Computed values

Task: estimate the rMS-RPBEl result for the (1 0 0) Mg2LaZn2 surface (I4/mmm) (thickness t = 4.3 Å).
Answer: WF 3.24 eV

Q: What does BLYP give for the (0 1 0) SrAg2GaSn surface (Imm2) (thickness t = 9.0 Å)?
A: The WF is 2.91 eV.

Q: What does GGA-PBEsol give for the (001) surface of K2OsBr6 (C2/m) (17.8 Å film)?
A: The WF is 5.13 eV.

Q: What does MS-PBEl give for the (1 0 0) Mg3PdCu surface (Cmcm) (thickness t = 8.9 Å)?
A: The WF is 3.87 eV.

Task: estimate the AM05 result for the (1 1 0) facet of Al (aluminum) (I4/mmm) (thickness t = 4.0 Å).
Answer: WF 4.14 eV
In experiments on Al (fcc, Fm-3m), the work function is 4.06 eV ((110) face).

Task: estimate the r²SCAN result for a (110) film of IrCoCuAl (about 8 Å thick, with nickel in place of the outermost aluminum).
Answer: WF 4.79 eV

Task: estimate the r²SCAN result for the (11-20) Ta3TiC4 surface (R-3m) (thickness t = 4.7 Å).
Answer: WF 4.04 eV

Q: What does SOGGA give for the (10-11) RhPt4 surface (R-3m) (thickness t = 4.8 Å)?
A: The WF is 5.63 eV.